Calculated properties

formula & space group & system & theory & remark & result \\
\hline
hexagonal ZrB$_{2}$ (zirconium boride) & P6/mmm, #191 & silver interstitial migration & RPBE on r²SCAN geometries & not checked against measurements; a lower path may be missing & migration barrier (within the (001) plane) 3.85 eV; upper bound on the migration barrier (in all three dimensions) 3.97 eV; migration barrier as a true interstitial, never resting on a host atom's site 0.19 eV \\
cubic IrAl & Pm$\bar{3}$m, #221 & vacancy-assisted silicon migration, substitutional on the Al site, paired with V_Al & PBEsol on r²SCAN geometries & not checked against measurements; an upper bound; activation energies built on it missed their lab check & migration barrier (in all three dimensions) 2.50 eV; top of the highest hop in which the guest moves (above the lowest guest-vacancy pair) 1.77 eV \\
cubic WN (tungsten mononitride) & Pm$\bar{3}$m, #221 & niobium interstitial migration & RPBE on r²SCAN geometries & not checked against measurements; a lower path may be missing & migration barrier (along [001]) 6.54 eV; upper bound on the migration barrier (in all three dimensions) 7.16 eV; solution energy at the highest saddle (against bulk Nb) 6.00 eV \\
diffusion of the Sc self-interstitial along the coincidence interface of Al3Sc(111) with N-terminated wurtzite AlN(000-1) & - & near-coincidence 4:13 cell, rotated through 13.9°, AlN layer under 3.2% and 3.2% in-plane strain & PBEsol & the same calculation in r2SCAN missed its lab check; an idealized interface; the defect's lowest form includes an antisite, and might come apart; a path might leave an antisite behind; may depend on the cell's width & migration barrier (along [10-1]) 2.72 eV; migration barrier (along [-12-1]) 2.72 eV; migration barrier in the easiest direction minus the bulk's 1.90 eV; migration barrier in the easiest direction minus the bulk's, plus the segregation energy -2.32 eV \\
F interstitial diffusion within the plane of the Σ5 (310)[001] symmetric tilt GB in CsCl-type RuAl & - & - & RPBE & not checked against measurements & migration barrier (along [001]) 0.23 eV; migration barrier (along [1-30]) 2.47 eV; migration barrier in the easiest direction minus the bulk's 0.13 eV; migration barrier in the easiest direction minus the bulk's, plus the segregation energy -2.49 eV \\
cubic NbC (columbium carbide) & Fm$\bar{3}$m, #225 & beryllium interstitial migration & PBEsol on r²SCAN geometries & not checked against measurements; the ideal crystal is unstable in this method & migration barrier (in all three dimensions) 2.26 eV; solution energy at the highest saddle (against bulk Be) 5.06 eV \\
Ta & Im-3m & Ti migration by the vacancy mechanism, path: the lowest for long-range travel, on Ta's site, paired with a vacancy of Ta & PBEsol & - & migration barrier 0.74 eV \\
tetragonal WSi$_{2}$ (tungsten silicide) & I4/mmm, #139 & vacancy-assisted palladium migration, substitutional on the Si site, paired with V_Si & RPBE on r²SCAN geometries & not checked against measurements; activation energies built on it missed their lab check & migration barrier (within the (001) plane) 0.48 eV; upper bound on the migration barrier (in all three dimensions) 2.12 eV; top of the highest hop in which the guest moves (above the lowest guest-vacancy pair) 0.19 eV \\
diffusion of the pair of substitutional Mo and a vacancy on Si sites in bulk fluorite NiSi2 & - & - & RPBE & not checked against measurements; not relaxed in its magnetic state & migration barrier 2.34 eV \\
cubic ZrC (zirconium(IV) carbide) & Fm$\bar{3}$m, #225 & vacancy-assisted silver migration, substitutional on the C site, paired with V_C & r²SCAN & not checked against measurements; activation energies built on it missed their lab check & migration barrier (in all three dimensions) 3.42 eV; top of the highest hop in which the guest moves (above the lowest guest-vacancy pair) 1.99 eV \\
rhombohedral lanthanum aluminium oxide & R$\bar{3}$c, #167 & ruthenium interstitial migration, path: the lowest for long-range travel, charge +1 & HSE06 & an unconfirmed saddle; not checked against measurements & migration barrier 2.50 eV \\
hexagonal Ti$_{2}$AlC & P6$_{3}$/mmc, #194 & tungsten interstitial migration & optB86b-vdW on r²SCAN geometries & not checked against measurements; a lower, disordered structure isn't counted; a lower path may be missing & migration barrier (within the (001) plane) 0.33 eV; upper bound on the migration barrier (in all three dimensions) 6.29 eV; solution energy at the highest saddle (against bulk W) 2.90 eV; migration barrier as a true interstitial, never resting on a host atom's site 0.30 eV \\
cubic W (wolfram) & Pm$\bar{3}$n, #223 & iridium interstitial migration & RPBE on r²SCAN geometries & not checked against measurements; activation energies built on it missed their lab check & migration barrier (in all three dimensions) 0.51 eV \\
hexagonal NbN (niobium(III) nitride) & P$\bar{6}$m2, #187 & vacancy-assisted silver migration, substitutional on the N site, paired with V_N & RPBE on r²SCAN geometries & not checked against measurements; an upper bound; activation energies built on it missed their lab check & migration barrier (within the (001) plane) 2.79 eV; upper bound on the migration barrier (in all three dimensions) 3.92 eV; top of the highest hop in which the guest moves (above the lowest guest-vacancy pair) 1.08 eV \\
hexagonal TaN (tantalum(III) nitride) & P$\bar{6}$m2, #187 & platinum interstitial migration & optB86b-vdW on r²SCAN geometries & not checked against measurements; a lower path may be missing & migration barrier (within the (001) plane) 2.84 eV; upper bound on the migration barrier (in all three dimensions) 4.27 eV; solution energy at the highest saddle (against bulk Pt) 14.66 eV; migration barrier as a true interstitial, never resting on a host atom's site 1.56 eV \\
tetragonal Ti$_{2}$CN & I4$_{1}$/amd, #141 & vacancy-assisted iron migration, ordered compound, not a random alloy, X_Ti–V_Ti pair (X = migrating atom) & optB86b-vdW on r²SCAN geometries & not checked against measurements; activation energies built on it missed their lab check & migration barrier (in all three dimensions) 3.61 eV; top of the highest hop in which the guest moves (above the lowest guest-vacancy pair) 2.26 eV \\